Calculated properties

Task: estimate the PET-OMat-S (machine-learned potential) result for Cd3S2Se (space group P-3m1, trigonal) ((10-10)-plane biaxial strain: +1%).
Answer: energy relative to the unstrained structure 1.527 meV/atom and half-trace of the in-plane stress tensor (compression negative) 1.109 GPa

Q: What does PBEsol+D3 give for ordered In0.5Ga0.5Se (space group R3m, rhombohedral) ((0001)-plane biaxial strain: +3%)?
A: The energy relative to the unstrained structure is 12.06 meV/atom and the half-trace of the in-plane stress tensor (compression negative) is 2.523 GPa.